Calculated properties

La₄BiO₄Br [Cmmm] by HSE -> calculated band gap 2.28 eV
CsTl₃F₄ [Cm] by G0W0 with spin-orbit coupling -> calculated band gap 5.40 eV
CsAlTeS [Immm] by HSE -> calculated band gap 2.99 eV
IO₃ [C2/m] by HSE -> calculated band gap 3.34 eV
SrI₂ [R3̄] by r2SCAN+rVV10 -> calculated band gap 4.61 eV
CsLiPtSe₃ [P2₁/m] by HSE -> calculated band gap 1.24 eV
TlWF₇ [P3] by G0W0 with spin-orbit coupling -> calculated band gap 7.03 eV
YBe₃As₃ [R3̄] by HSE -> calculated band gap 0.74 eV
Mg4P2Te [Fd-3m] by HSE -> calculated band gap 2.21 eV
RuO(SeO₃) [C2/m] by HSE06+D3 -> calculated band gap 2.22 eV
FeNiP [I-4m2] by r²SCAN -> calculated band gap 0.00 eV
InIr₃S₅ [Pmn2₁] by r²SCAN -> calculated band gap 0.18 eV
NaZnH3 [Pm-3m] by GGA-PBE -> calculated band gap 0.00 eV
KSbO₃ [I2₁3] by HSE -> calculated band gap 4.43 eV
TiV [Fd3̄m] by GGA-PBE -> calculated band gap 0.00 eV
LiAlC [Pnma] by evGW0 -> calculated band gap 2.04 eV
Na(ClO4)He4 [P-42m] by PBE0 -> calculated band gap 8.56 eV
MnFeCo₂P₂ [P2₁/m] by GGA-PBE -> calculated band gap 0.00 eV
CaSbF₇ [P4₂/m] by HSE -> calculated band gap 6.45 eV
Cs₂SeCl₆ [Fm3̄m] by r2SCAN+rVV10 -> calculated band gap 2.70 eV
Na₂PbS₂ [Pbcn] by r²SCAN -> calculated band gap 2.34 eV
KAu3Te2 [P-3m1] by HSE -> calculated band gap 1.27 eV
Re₂Co₂BeSi [C2/m] by r²SCAN -> calculated band gap 0.00 eV
FeAsO₄ [Cc] by r2SCAN+U -> calculated band gap 3.38 eV